(010) monoclinic Sc$_6$ZnSe$_5$ surface (C2/m), 11.4 Å thick by r2SCAN meta-GGA => mean distance to the nearest neighbour 2.641 Å, distance between the film's outermost nuclei 9.871 Å, shortest distance between two atoms 2.507 Å
(110) cubic ScHfIrCo surface (F$\bar{4}$3m), 9.0 Å thick by r2SCAN meta-GGA => mean distance to the nearest neighbour 2.681 Å, distance between the film's outermost nuclei 7.060 Å, shortest distance between two atoms 2.611 Å
(010) monoclinic SrY$_2$Ni$_4$Ga$_2$ surface (C2/m), 6.1 Å thick by r2SCAN meta-GGA => mean distance to the nearest neighbour 2.500 Å, distance between the film's outermost nuclei 4.920 Å, shortest distance between two atoms 2.298 Å
(110) orthorhombic NbPt$_2$ surface (Immm), 4.6 Å thick by r2SCAN meta-GGA => mean distance to the nearest neighbour 2.605 Å, distance between the film's outermost nuclei 2.215 Å, shortest distance between two atoms 2.605 Å